First-principles data

PBE gives SnGeSe2 (Pmc2_1, no. 26) (-1% axial strain in the [100] direction) a hole mass (harmonic mean over directions) of 0.349 m_e. r²SCAN gives SnZrSr2O6 (I4/m, no. 87) (constrained to the Ba2ZrSnO6 lattice) (remark: doubtful) a hole mass (harmonic mean over directions) of 2.126 m_e. PBE predicts that YGaN2 (R-3m) has a hole mass (harmonic mean over directions) of 0.673 m_e. WC gives NbS2Cl2 (C2/m, no. 12) (-2.4% axial strain in the [001] direction) a hole mass (harmonic mean over directions) of 2.033 m_e. PBE predicts that GeSc2Se2Te2 (Imm2, no. 44) (-3.6% [001] uniaxial strain, lateral dimensions fixed) has a hole mass (harmonic mean over directions) of 0.260 m_e, an energy relative to the unstrained cell of 12.99 meV/atom and a uniaxial stress, positive in tension of -4.743 GPa. rev-vdW-DF2 predicts that Ge4SSe3 (Pm, no. 6) (+0.5% axial strain in the [001] direction) (remark: doubtful) has a hole mass (harmonic mean over directions) of 0.466 m_e. PBE predicts that SbNi2AlO6 (R3, no. 146) (remark: doubtful) has a hole mass (harmonic mean over directions) of 5.804 m_e. PBE gives Sc2SnSiO7 (Cm) a hole mass (harmonic mean over directions) of 2.124 m_e. LDA predicts that GeSi4C5 (R3m, no. 160) (-1.5% (0001) biaxial strain) has a hole mass (harmonic mean over directions) of 0.592 m_e. AM05 gives VTaO5 (P2_1/m, no. 11) ([100], [010] shear strain component = +2.25%) a hole mass (harmonic mean over directions) of 2.467 m_e. LDA+U gives Ta3BiN4O4 (Cm) (remark: doubtful) a hole mass (harmonic mean over directions) of 1.083 m_e. PBEsol gives Zr2SnHfBa4O12 (P4/mmm, no. 123) (remark: doubtful) a hole mass (harmonic mean over directions) of 1.169 m_e. PBE predicts that NbK3O8 (I-42m, no. 121) (constrained to the Rb3NbO8 lattice) (remark: doubtful) has a hole mass (harmonic mean over directions) of 5.098 m_e. PBEsol gives lithium metagallate (Pna2_1, no. 33) (-1.5% axial strain in the [010] direction) a hole mass (harmonic mean over directions) of 1.171 m_e, an energy relative to the unstrained cell of 0.920 meV/atom and a uniaxial stress, positive in tension of -1.606 GPa. PBE gives Ga6Se7 (P2_1/m, no. 11) a hole mass (harmonic mean over directions) of 0.669 m_e. PBE gives AgGaAsCl (I212121) (remark: doubtful) a hole mass (harmonic mean over directions) of 0.446 m_e. rSCAN predicts that C (Ia-3) has a hole mass (harmonic mean over directions) of 0.454 m_e. In the lab, C (diamond, Fd-3m) shows a hole mass of 1.1 m_e (single crystal, 1e+16 carriers per cm³, 300 K, type IIb, p-type, optical). rev-vdW-DF2 predicts that Bi3SbTe6 (Pm) (-2.4% uniaxial strain along [100]) (remark: doubtful: the gap is so narrow that the bands may be inverted) has a hole mass (harmonic mean over directions) of 0.080 m_e. PBEsol predicts that V3Na2Cl8 (R-3m, no. 166) (remark: not the ground state; doubtful) has a hole mass (harmonic mean over directions) of 7.725 m_e. r²SCAN predicts that Sn3Ge3Si6N16 (P1) (-2.25% biaxial strain in the (010) plane) (remark: doubtful) has a hole mass (harmonic mean over directions) of 1.531 m_e. PBE predicts that BiAgK2 (Cmcm, no. 63) (-0.75% axial strain in the [100] direction) has a hole mass (harmonic mean over directions) of 1.272 m_e, an energy relative to the unstrained cell of 0.215 meV/atom and a uniaxial stress, positive in tension of -0.238 GPa. LDA gives anatase-type zirconium(IV) oxide (-2% (110) biaxial strain) (remark: doubtful) a hole mass (harmonic mean over directions) of 1.645 m_e. r²SCAN predicts that Sn3Ge4SeTe6 (Cm) has a hole mass (harmonic mean over directions) of 0.291 m_e. PBE+SOC gives B1 muriate of potash a hole mass (harmonic mean over directions) of 1.702 m_e.